{"compound": "Ir(111), with a quarter layer of O in fcc hollows (2×2)", "system": "Cl atom (in Cl4Ta; bonded to Ta, and to Ir of the surface; Cl-Ta 2.79 Å, Cl-surface Ir 2.37 Å) of reacted TaCl5 (split into Cl4Ta (on Ir and O) and Cl (on Ir)), coverage 0.98 per nm²", "method": "r²SCAN ΔSCF on r²SCAN+rVV10 geometries", "remark": "not checked against measurements; other products may be lower", "ΔEB(Cl 2p3/2) + Φ(adsorbate-free surface), relative to the average over 5 Cl bonded to Ta in gaseous TaCl5 [eV]": -2.71, "initial-state part of the Cl 2p3/2 shift (relative to Cl bonded to Ta in gaseous TaCl5, a mean over 5 such atoms, after adding the adsorbate-free surface's work function) [eV]": -0.15, "final-state (screening) part of the Cl 2p3/2 shift (relative to Cl bonded to Ta in gaseous TaCl5, a mean over 5 such atoms, after adding the adsorbate-free surface's work function) [eV]": -2.56}
{"compound": "AlN(0001) with 0.75 F per top-layer Al atom", "system": "Cl atom (bonded to Si) of intact adsorbed SiCl4, surface coverage 1.00 nm⁻²", "method": "PBEsol ΔSCF on r²SCAN+rVV10 geometries", "remark": "not checked against measurements; the slab has an unscreened polarization field; at best metastable, as a reacted form is lower; a bond of the surface opens", "chemical shift ΔEb of the chlorine 2p3/2 binding energy relative to chlorine bonded to silicon in SiCl4 vapour [eV]": 0.25}
{"compound": "bare θ-TaN(0001), ending in Ta", "system": "Cl atom (in Cl2Mo; bonded to Mo) of reacted MoCl5 (split into Cl2Mo (on Ta) and 3 × Cl (on Ta)), surface coverage 1.12 nm⁻²", "method": "r²SCAN ΔSCF on r²SCAN+rVV10 geometries", "remark": "not checked against measurements; the surface is metastable, as it has a lower form; other products may be lower", "Cl 2p3/2 BE shift (after adding the work function of the surface without adsorbates, reference: Cl attached to H in HCl vapor) [eV]": -4.40, "Cl 2p3/2 BE shift, initial-state part (adsorbate-free surface WF added, reference: Cl bonded to H in gas-phase HCl) [eV]": -0.57, "Cl 2p3/2 BE shift due to final-state effects, referenced to Cl bound to H in HCl vapor (WF of the adsorbate-free surface added to the BE) [eV]": -3.83}
{"compound": "CH3–Si(111) with 100% coverage of the atop sites", "system": "Cl atom (in ClF, which has no bond to the surface; bonded to F) of reacted ClF3 (split into ClF (with no bond to the surface), CH3F (with CH3 from the slab, with no bond to the surface) and F (on Si)), surface coverage 0.87 nm⁻²", "method": "HSE06 ΔSCF on r²SCAN+rVV10 geometries", "remark": "not checked against measurements; other products may be lower; less sure, as electrons probably drifted into a level that the hole pulls down; a charge-transfer final state, so the main line may lie higher", "Cl 2p3/2 core-level shift with respect to Cl bound to 3 F atoms in gaseous ClF3 [eV]": -8.97}
{"compound": "TiSi2(001) (Strukturbericht C54, clean surface)", "system": "Cl atom (bonded to W) of intact adsorbed WCl5, surface coverage 0.64 nm⁻²", "method": "r²SCAN ΔSCF on r²SCAN+rVV10 geometries", "remark": "not checked against measurements; the thin slab distorts; the surface is metastable, as it has a lower form; at best metastable, as a reacted form is lower; a charge-transfer final state, so the main line may lie higher", "Cl 2p3/2 BE shift (after adding the work function of the surface without adsorbates, reference: Cl attached to H in HCl vapor) [eV]": -6.28, "Cl 2p3/2 BE shift due to final-state effects, referenced to Cl bound to H in HCl vapor (WF of the adsorbate-free surface added to the BE) [eV]": -3.57}
{"compound": "pristine molybdenum (110) substrate", "system": "Cl atom (bonded to 3 Mo of the surface) of reacted SiH3Cl (split into SiH2 (on Mo), H (on Mo) and Cl (on Mo)), surface coverage 0.89 nm⁻²", "method": "RPBE ΔSCF on r²SCAN+rVV10 geometries", "remark": "not checked against measurements; other products may be lower", "Cl 2p3/2 BE shift (after adding the work function of the surface without adsorbates, reference: Cl attached to Si in SiH3Cl vapor) [eV]": -2.37}
{"compound": "a-Ta2O5 with OH coverage of 4.7 nm⁻²", "system": "Cl atom (no bond to the surface; accepting 3 H bonds from O) of reacted SiMe3Cl (split into C3H9Si (on O) and Cl (with no bond to the surface)), surface coverage 0.79 nm⁻²", "method": "PBEsol ΔSCF on r²SCAN+rVV10 geometries", "remark": "not checked against measurements; one small patch, and a learned potential made the glass; the surface is metastable, as it has a lower form; other products may be lower", "Cl 2p3/2 binding energy shift relative to Cl bonded to Si in gas-phase trimethylchlorosilane [eV]": -3.17}
{"compound": "GaN(10-10), with one F on each top Ga and one H on each top N", "system": "Cl atom (bonded to Ga of the surface; accepting an H bond from N) of reacted SiMe3Cl (split into C3H9FSi (with F from the slab, with no bond to the surface) and Cl (on Ga)), coverage 1.01 per nm²", "method": "HSE06 ΔSCF on r²SCAN+rVV10 geometries", "remark": "not checked against measurements; other products may be lower", "Cl 2p3/2 binding energy shift relative to Cl bonded to Si in gas-phase trimethylchlorosilane [eV]": -0.24}
{"compound": "bare Co(0001)", "system": "Cl atom (bonded to 3 Co of the surface) of the adsorbed product of the step AlCl3 → AlCl2* + Cl*, coverage 1.19 per nm²", "method": "PBEsol ΔSCF on r²SCAN+rVV10 geometries", "remark": "not checked against measurements; the product may have lower forms", "Cl 2p3/2 BE shift (after adding the work function of the surface without adsorbates, reference: Cl attached to Al in AlCl3 vapor) [eV]": -2.63}
{"compound": "(110) surface of GaAs with one OH group bound to each outermost gallium atom and one hydrogen atom to each outermost arsenic atom", "system": "Cl atom (in Cl5Si2; bonded to Si; one of 5 alike) of the adsorbed product of the step O-H* + Si2Cl6 → O-Si(SiCl3)Cl2* + HCl (SiCl3 = trichlorosilyl), surface coverage 0.74 nm⁻²", "method": "HSE06 ΔSCF on r²SCAN+rVV10 geometries", "remark": "not checked against measurements; the surface is metastable, as it has a lower form; the product may have lower forms", "chemical shift ΔEb of the chlorine 2p3/2 binding energy relative to chlorine bonded to silicon in Si2Cl6 vapour [eV]": -1.15}
{"compound": "hydroxylated (-111) face of monoclinic-phase ZrO2 bearing 4.5 bridging OH groups per square nanometer", "system": "Cl atom (bonded to Zr of the surface) of intact adsorbed Si2Cl6, surface coverage 0.75 nm⁻²", "method": "r²SCAN ΔSCF on r²SCAN+rVV10 geometries", "remark": "not checked against measurements; partly dissociated, with a bond stretched by over 18%; a bond of the surface opens", "chemical shift ΔEb of the chlorine 2p3/2 binding energy relative to chlorine bonded to silicon in Si2Cl6 vapour [eV]": -3.31, "Cl 2p3/2 binding-energy shift excluding final-state relaxation, relative to Cl bound to Si in gaseous Si2Cl6 [eV]": -1.68, "final-state relaxation contribution to the Cl 2p3/2 chemical shift from chlorine bonded to silicon in the free Si2Cl6 molecule [eV]": -1.63}
{"compound": "bare (100) face of TiN", "system": "Cl atom (bonded to Mo) of intact adsorbed MoOCl4, surface coverage 0.86 nm⁻²", "method": "PBEsol ΔSCF on r²SCAN+rVV10 geometries", "remark": "not checked against measurements; partly dissociated, with a bond stretched by over 18%; may be in another magnetic state; a charge-transfer final state, so the main line may lie higher", "Cl 2p3/2 BE shift (after adding the work function of the surface without adsorbates, reference: Cl attached to Mo in MoOCl4 vapor) [eV]": -5.53}
{"compound": "bare r-TiO2(110) (rutile phase)", "system": "Cl atom (in Cl3Si; bonded to Si; Cl-Si 2.05 Å; one of 2 alike) of the adsorbed product of the step Si2Cl6 → SiCl3* + SiCl3* (SiCl3 = trichlorosilyl), surface coverage 0.87 nm⁻²", "method": "HSE06 ΔSCF on r²SCAN+rVV10 geometries", "remark": "not checked against measurements; the product may have lower forms", "chemical shift ΔEb of the chlorine 2p3/2 binding energy relative to chlorine bonded to silicon in Si2Cl6 vapour [eV]": -2.03}
{"compound": "α-cristobalite SiO2(101) with 4.9 single silanols per nm²", "system": "Cl atom (in C2H5Cl3Ta; bonded to Ta; accepting an H bond from O; one of 3 alike) of the adsorbed product of the step O-TaCl4* + BEt3 → O-TaEtCl3* + BEt2Cl (earlier: TaCl5 binds at O-H and loses Cl as HCl), coverage 0.61 per nm²", "method": "PBEsol ΔSCF on r²SCAN+rVV10 geometries", "remark": "not checked against measurements; the product may have lower forms", "Cl 2p3/2 core-level shift vs. the mean of the 5 Cl atoms bonded to Ta in gas-phase TaCl5 [eV]": -1.04}
{"compound": "gaseous aluminium trichloride (AlCl3)", "system": "Cl atom (bonded to Al; one of 3 alike), isolated molecule", "method": "all-electron r²SCAN ΔSCF on r²SCAN+rVV10 geometries", "remark": "its lab check passed, but lacked some of these elements", "chemical shift ΔEb of the chlorine 2p3/2 binding energy relative to chlorine bonded to hydrogen in HCl vapour [eV]": -0.93}
{"compound": "pristine tantalum (110) substrate", "system": "Cl atom (in ClH2Si; bonded to Si) of the adsorbed product of the step SiH2Cl2 → SiH2Cl* + Cl*, surface coverage 0.81 nm⁻²", "method": "RPBE ΔSCF on r²SCAN+rVV10 geometries", "remark": "not checked against measurements; the product may have lower forms", "Cl 2p3/2 BE shift (after adding the work function of the surface without adsorbates, reference: Cl attached to Si in SiH2Cl2 vapor) [eV]": -2.54}
{"compound": "pristine tungsten (110) substrate", "system": "Cl atom (bonded to Si, and to W of the surface) of intact adsorbed SiH2Cl2, surface coverage 0.88 nm⁻²", "method": "r²SCAN ΔSCF on r²SCAN+rVV10 geometries", "remark": "not checked against measurements; at best metastable, as a reacted form is lower", "Cl 2p3/2 BE shift (after adding the work function of the surface without adsorbates, reference: Cl attached to Si in SiH2Cl2 vapor) [eV]": -2.65, "Cl 2p3/2 BE shift, initial-state part (adsorbate-free surface WF added, reference: Cl bonded to Si in gas-phase SiH2Cl2) [eV]": 0.44, "Cl 2p3/2 BE shift due to final-state effects, referenced to Cl bound to Si in SiH2Cl2 vapor (WF of the adsorbate-free surface added to the BE) [eV]": -3.09}
{"compound": "bare β-Ga2O3 (010) surface", "system": "Cl atom (bonded to 2 Ga of the surface) of reacted SiHCl3 (split into Cl2HSi (on Ga and O) and Cl (on Ga)), surface coverage 0.73 nm⁻²", "method": "r²SCAN ΔSCF on r²SCAN+rVV10 geometries", "remark": "not checked against measurements; the surface is metastable, as it has a lower form; other products may be lower", "chemical shift ΔEb of the chlorine 2p3/2 binding energy relative to chlorine bonded to silicon in SiHCl3 vapour [eV]": -1.13, "Cl 2p3/2 binding-energy shift excluding final-state relaxation, relative to Cl bound to Si in gaseous SiHCl3 [eV]": 0.54, "final-state relaxation contribution to the Cl 2p3/2 chemical shift from chlorine bonded to silicon in the free SiHCl3 molecule [eV]": -1.67}
{"compound": "hydroxylated (0001) surface of wurtzite ZnO with 5.6 bridging OH groups per nm²", "system": "Cl atom (bonded to Si, and to Zn of the surface) of intact adsorbed SiH2Cl2, surface coverage 0.92 nm⁻²", "method": "r²SCAN ΔSCF on r²SCAN+rVV10 geometries", "remark": "not checked against measurements; the slab has an unscreened polarization field; at best metastable, as a reacted form is lower; a bond of the surface opens", "chemical shift ΔEb of the chlorine 2p3/2 binding energy relative to chlorine bonded to silicon in SiH2Cl2 vapour [eV]": -3.35, "Cl 2p3/2 binding-energy shift excluding final-state relaxation, relative to Cl bound to Si in gaseous SiH2Cl2 [eV]": -1.60, "final-state relaxation contribution to the Cl 2p3/2 chemical shift from chlorine bonded to silicon in the free SiH2Cl2 molecule [eV]": -1.75}
{"compound": "pristine ruthenium (0001) substrate", "system": "Cl atom (bonded to P) of intact adsorbed PCl3, surface coverage 0.99 nm⁻²", "method": "r²SCAN ΔSCF on r²SCAN+rVV10 geometries", "remark": "not checked against measurements; at best metastable, as a reacted form is lower", "Cl 2p3/2 BE shift (after adding the work function of the surface without adsorbates, reference: Cl attached to P in PCl3 vapor) [eV]": -2.25, "Cl 2p3/2 BE shift, initial-state part (adsorbate-free surface WF added, reference: Cl bonded to P in gas-phase PCl3) [eV]": 0.53, "Cl 2p3/2 BE shift due to final-state effects, referenced to Cl bound to P in PCl3 vapor (WF of the adsorbate-free surface added to the BE) [eV]": -2.78}
{"compound": "H-covered Ge(100)-p(2×1) with all dimers doubly occupied (one H per dimer Ge)", "system": "Cl atom (bonded to Hf; one of 4 alike) of intact adsorbed HfCl4, surface coverage 0.78 nm⁻²", "method": "HSE06 ΔSCF on r²SCAN+rVV10 geometries", "remark": "not checked against measurements", "chemical shift ΔEb of the chlorine 2p3/2 binding energy relative to chlorine bonded to hafnium in HfCl4 vapour [eV]": -1.86}
{"compound": "clean monoclinic HfO2(-111) surface", "system": "Cl atom (in Cl3Si; bonded to Si, and to Hf of the surface; Cl-Si 2.15 Å, Cl-surface Hf 2.93 Å) of the adsorbed product of the step SiCl3* → SiCl2* + Cl* (earlier: Si2Cl6 dissociates at its bond to SiCl3; SiCl3 = trichlorosilyl), surface coverage 0.76 nm⁻²", "method": "PBEsol ΔSCF on r²SCAN+rVV10 geometries", "remark": "not checked against measurements; the product may have lower forms", "chemical shift ΔEb of the chlorine 2p3/2 binding energy relative to chlorine bonded to silicon in Si2Cl6 vapour [eV]": -2.19}